First-principles data

* 3C-silicon carbide [F-43m], Ni substituting for Si, 3C polytype, charge -1, spin 3/2, about Td symmetry, nucleus: C with 3 Si at 1.85 Å and 1 Ni at 1.98 Å, 1.98 Å from the atom with the most spin, mean of 4 alike: r2SCAN on HSE06 geometries atomic spin population (Voronoi partitioning) 0.226 electrons
* Sb interstitial in amorphous SiBCN with an H content of 8%, energetically preferred site of each cell, arithmetic mean over cells: HSE06 on r2SCAN geometries (remark: not checked against measurements; the glass is a bond-switching model; the guest binds to a flaw of the glass in some cells; an electronic state is unsure; charge or spin leaves the guest in some cells) (0/+) defect level above the top of the valence band 1.13 eV
* a single Cu adatom on Al(111) with Pb in a quarter of its top layer: r2SCAN+rVV10 (remark: this method missed its lab check on metal adatoms; the adatom is metastable, as it's lower once it enters or rearranges the surface; the added element's arrangement is assumed) adsorption energy referenced to the isolated gas-phase atom (negative if bound) -3.367 eV
* reactant complex (RC) of the protolysis Al(NH2)F2(g) + NH3(g) → Al(NH2)2F(g) + HF(g), calculated as a singlet: ωB97M-V//ωB97X-D3(BJ) (remark: not checked against measurements) relative enthalpy at 298 K (vs. separated reactants) -130.6 kJ/mol
* 2H-WSe2 (P63/mmc) with Cl on 1.56% of the Se sites (5.0×10²⁰ cm⁻³), bulk layered crystal, periodic array of neutral dopants, at the undoped r2SCAN+rVV10 lattice, no spin-orbit coupling: LAK on r2SCAN+rVV10 geometries (remark: not checked against measurements) total moment μ_tot per dopant 0.38 μ_B, on-site magnetic moment of chlorine 0.01 μ_B, magnetic moment μNN on the neighbors of Cl 0.28 μ_B
* surface reaction HfBr4* + SiCl3* → HfBr3* + SiBrCl3* on the Si-terminated HfSi(210) surface (axes b < c < a): rev-vdW-DF2 (remark: this method missed its lab check; only an estimate, as no saddle converged; the top lies below the separated reactants or products) barrier height from the separately adsorbed reactants 1.78 eV
* an extra Pt atom in amorphous W50Si20N30, relaxed from the largest voids, mean over sites: PBEsol on r2SCAN geometries (remark: the same calculation in r2SCAN missed its lab check; a learned potential made the glass; single hops understate the barrier to diffusion) lowest hopping barrier (single jump) 1.57 eV, transition-state solution energy for the easiest hop, relative to bulk platinum 1.34 eV
* amorphous Ga2O3, Ga atom (bonded to 4 O; to 5 O without the defect; 3.62 Å from the defect) at interstitial H (charge -1; as H on metal; nearest metals Ga at 1.6 Å, Ga at 1.8 Å, Ga at 3.3 Å, Ga at 3.3 Å and Ga at 3.4 Å): LAK on r2SCAN geometries (remark: such values missed their lab check; a learned potential made the glass; usually not the lowest form at this charge) ⁷¹Ga QCC (C_Q) -24.4 MHz
* Ga dangling bond (backed by three As) with added OH near the interface of HfO2 on GaAs(110), depth 0.9 Å in GaAs, interface 2 = lower (110) GaAs face meeting HfO2: HSE06 (remark: one site in one model; the passivant also bonds to other atoms) total spin magnetic moment (q = 0) 0.00 μ_B
* β-Si3N4(0001) with 6.0 NH2 and 6.0 NH per nm², reaction Al-N-H* + TaCl5 → Al-N-TaCl4* + HCl (next cycle's ligand exchange; following N-H* + AlMe3 → N-AlMe2* + CH4 and then N-AlMe2* + NH3 → N-AlMe(NH2)* + CH4 and then N-AlMe(NH2)* + NH3 → N-Al(NH2)2* + CH4; the grafted Al is bonded to one N and two NH2 of the surface), 1.50 nm² cell: r2SCAN+rVV10 Δμ⊥ per cell after the step vs. the surface before it (positive outward, any gas product removed) -1.08 e Å
* HF2⁻-induced Ge–O bond breaking in the oxidized-SiGe model compound Ge(OH)3-OSiH3 in water, 6 extra explicit H2O, [etchant] = 1 M, associative pathway: PBE0-D3(BJ)/SMD//B3LYP-D4 (remark: this method missed its lab check) relative Gibbs energy of the pre-reactive complex (25 °C, separated reactants as zero) 9.3 kJ/mol, G_rel of the 1st TS (forming Ge–F bond, 25 °C, zero at separated reactants) 31.2 kJ/mol, Gibbs free energy of the intermediate (adduct) relative to the separated reactants at 25 °C 15.1 kJ/mol, free energy of the second transition state (Ge–O bond breaking and hydrogen transfer) with respect to the isolated reactants at 25 °C 40.9 kJ/mol, ΔG of the product complex vs. separated reactants (25 °C) 5.4 kJ/mol
* bond-breaking step CH3CH2OH* → CH3CH2O* + H* on chlorine-precovered ruthenium (0001), 5.9 Cl nm⁻², simulation cell of 1.02 nm² in the surface plane: optB88-vdW//rev-vdW-DF2 (remark: the same calculation in rev-vdW-DF2 missed its lab check on clean surfaces' barriers; any barrier to entering the layer is left out) transition-state level on the energy profile, with the gas-phase reactant as zero -0.10 eV